hexagonal titanium silicon carbide (Ti3SiC2) [P6_3/mmc, #194], Zr diffusion by exchange with a vacancy, replacing silicon, with a silicon-site vacancy as its partner / PBEsol on r²SCAN geometries (remark: not checked against measurements) / solute–vacancy binding energy (positive = attractive): -0.05 eV
hydroxylated monoclinic HfO2(-111), with 2.3 terminal OH and 2.3 bridging OH per nm², after adding 3.1 HF per nm², one impact of a neutral 25 eV Ar atom, normal incidence at 0 K, aimed 0.1 Å off the highest Hf, the path missing an F 0.3 Å above the top by 0.69 Å and an Hf 1.6 Å below the top by 0.10 Å / PBEsol on r²SCAN geometries (remark: not checked against measurements; one trajectory, not a mean) / net energy change of the relaxed slab plus any departed species at rest, relative to the pristine slab and the free projectile: 3.29 eV